Calculated properties

Formula & System & Method & Remark & Result \\
\hline
hydroxylated monoclinic HfO2(-111), with 2.3 terminal OH and 2.3 bridging OH per nm² & O atom (in C5CrO5; bonded to C, and to Hf of the surface; one of 2 alike) of the adsorbed product of the step Cr(CO)6 → Cr(CO)5* + CO, coverage 0.76 per nm² & r²SCAN ΔSCF on r²SCAN+rVV10 geometries & not checked against measurements; the product may have lower forms; less sure, as electrons probably drifted into a level that the hole pulls down & E$_B$(O 1s) − E$_B$(O 1s, O bonded to C in Cr(CO)$_6$ gas) -1.36 eV; final-state relaxation contribution to the O 1s chemical shift from oxygen bonded to carbon in the free Cr(CO)$_6$ molecule -1.21 eV \\
Si$_4$O$_5$N$_2$/Si(001) stack & O atom (bonded to 2 Si at 1.62 to 1.65 Å with an angle of 168°; 4.4 Å from the defect's centre; 0.5 Å into the amorphous Si4O5N2 from the interface) at an O vacancy with added H (charge 0; spin moment 1 μB; 0.3 Å into the amorphous Si4O5N2 from the interface) in a stack & PBEsol ΔSCF on HSE06 geometries & atoms' shifts narrowly missed their lab check; one small model of the interface; the mean of any spin-split line & change in the same atom's O 1s binding energy on introducing the defect -0.02 eV \\
amorphous oxide with a metal composition of In:Ga:Zn = 1:3:2 & O atom (of a hydroxyl; neighbours Ga at 1.95 Å (which has 4 O), Zn at 2.00 Å (5 O), Zn at 2.22 Å (4 O); H at 1.003 Å; 1.0 Å from the defect) at interstitial H (charge +1; as a hydroxyl; nearest metals Ga at 2.3 Å, Zn at 2.4 Å, Zn at 2.5 Å, Zn at 2.7 Å and Ga at 2.9 Å) & HSE06 ΔSCF on r²SCAN geometries & a learned potential made the glass; includes a lasting rearrangement of the glass; without the cell's charged background, about 0.2 eV higher per unit of positive charge & O 1s core-level binding energy shift relative to the O average in the defect-free film 1.72 eV \\
pristine Al(111) & O atom (bonded to Ru, and to Al of the surface; one of 3 alike) of intact adsorbed RuO4, at a coverage of 0.91/nm² & PBEsol ΔSCF on r²SCAN+rVV10 geometries & not checked against measurements; at best metastable, as a reacted form is lower & O 1s binding energy shift relative to O bonded to Ru in gas-phase RuO$_4$ (work function of the adsorbate-free surface added) -5.58 eV \\